Zr2N2Se [P63/mmc], temperature: 300, mass of: Zr, mass: 300.0 / Boltzmann equation in r2SCAN, with Zr's mass set to 300 / share of the lattice thermal conductivity that is tunnelling between modes at 300 K by the Boltzmann equation in r2SCAN, with one element's mass changed 1 % / share of the heat-carrying phonons' scattering that is by four-phonon collisions at 300 K by the Boltzmann equation in r2SCAN, with one element's mass changed 3 % / free path beyond which half of the heat is carried at 300 K by the Boltzmann equation in r2SCAN, with one element's mass changed 44.0 nm
Tl$_{3}$TmU$_{3}$O$_{12}$ [R-3m, no. 166], temperature: 300, mass of: Tl, mass: 85.5 / Boltzmann equation in r2SCAN, with Tl's mass set to 85.5 / share of the lattice thermal conductivity that is tunnelling between modes at 300 K by the Boltzmann equation in r2SCAN, with one element's mass changed 17 % / share of the heat-carrying phonons' scattering that is by four-phonon collisions at 300 K by the Boltzmann equation in r2SCAN, with one element's mass changed 13 % / free path beyond which half of the heat is carried at 300 K by the Boltzmann equation in r2SCAN, with one element's mass changed 9.8 nm
KTeSe [I-42d], temperature: 300, mass of: K, mass: 73.0 / Boltzmann equation in r2SCAN+rVV10, with K's mass set to 73 / share of the lattice thermal conductivity that is tunnelling between modes at 300 K by the Boltzmann equation in r2SCAN, with one element's mass changed 50 % / share of the heat-carrying phonons' scattering that is by four-phonon collisions at 300 K by the Boltzmann equation in r2SCAN, with one element's mass changed 17 % / free path beyond which half of the heat is carried at 300 K by the Boltzmann equation in r2SCAN, with one element's mass changed 9.0 nm
BaCaNb$_{4}$O$_{8}$ [P2$_{1}$/m, no. 11], temperature: 300, mass of: Ba, mass: 40.1 / Boltzmann equation in r2SCAN, with Ba's mass set to 40.1 / share of the lattice thermal conductivity that is tunnelling between modes at 300 K by the Boltzmann equation in r2SCAN, with one element's mass changed 2 % / share of the heat-carrying phonons' scattering that is by four-phonon collisions at 300 K by the Boltzmann equation in r2SCAN, with one element's mass changed 3 % / free path beyond which half of the heat is carried at 300 K by the Boltzmann equation in r2SCAN, with one element's mass changed 68.3 nm / lattice thermal conductivity along a at 300 K by the Boltzmann equation in r2SCAN, with one element's mass changed 30.46 W/(m K) / lattice thermal conductivity along b at 300 K by the Boltzmann equation in r2SCAN, with one element's mass changed 27.77 W/(m K) / lattice thermal conductivity along c at 300 K by the Boltzmann equation in r2SCAN, with one element's mass changed 8.96 W/(m K)
Li$_{4}$TiSiO$_{6}$ [Cm, no. 8], temperature: 300, mass of: Si, mass: 72.6 / Boltzmann equation in r2SCAN, with Si's mass set to 72.6 / share of the lattice thermal conductivity that is tunnelling between modes at 300 K by the Boltzmann equation in r2SCAN, with one element's mass changed 4 % / share of the heat-carrying phonons' scattering that is by four-phonon collisions at 300 K by the Boltzmann equation in r2SCAN, with one element's mass changed 7 % / free path beyond which half of the heat is carried at 300 K by the Boltzmann equation in r2SCAN, with one element's mass changed 35.6 nm
spinel Y$_{2}$CdS$_{4}$, temperature: 300, mass of: Cd, mass: 24.3 / Boltzmann equation in r2SCAN, with Cd's mass set to 24.3 / share of the lattice thermal conductivity that is tunnelling between modes at 300 K by the Boltzmann equation in r2SCAN, with one element's mass changed 5 % / share of the heat-carrying phonons' scattering that is by four-phonon collisions at 300 K by the Boltzmann equation in r2SCAN, with one element's mass changed 9 % / free path beyond which half of the heat is carried at 300 K by the Boltzmann equation in r2SCAN, with one element's mass changed 111.1 nm / lattice thermal conductivity along a at 300 K by the Boltzmann equation in r2SCAN, with one element's mass changed 7.09 W/(m K) / lattice thermal conductivity along b at 300 K by the Boltzmann equation in r2SCAN, with one element's mass changed 7.09 W/(m K) / lattice thermal conductivity along c at 300 K by the Boltzmann equation in r2SCAN, with one element's mass changed 7.09 W/(m K)
YAuO2 [R-3m], temperature: 300, grain: 20, mass of: Au, mass: 63.5 / Boltzmann equation in r2SCAN, with Au's mass set to 63.5 / share of the lattice thermal conductivity that is tunnelling between modes at 300 K by the Boltzmann equation in r2SCAN, with one element's mass changed 3 % / share of the heat-carrying phonons' scattering that is by four-phonon collisions at 300 K by the Boltzmann equation in r2SCAN, with one element's mass changed 26 % / free path beyond which half of the heat is carried at 300 K by the Boltzmann equation in r2SCAN, with one element's mass changed 13.1 nm / mean lattice thermal conductivity in grains of 20 nm at 300 K by the Boltzmann equation in r2SCAN, with one element's mass changed 2.97 W/(m K)
La3AgSiSe7 [P63], temperature: 300, mass of: Ag, mass: 63.5 / Boltzmann equation in r2SCAN+rVV10, with Ag's mass set to 63.5 / share of the lattice thermal conductivity that is tunnelling between modes at 300 K by the Boltzmann equation in r2SCAN, with one element's mass changed 11 % / share of the heat-carrying phonons' scattering that is by four-phonon collisions at 300 K by the Boltzmann equation in r2SCAN, with one element's mass changed 6 % / free path beyond which half of the heat is carried at 300 K by the Boltzmann equation in r2SCAN, with one element's mass changed 28.7 nm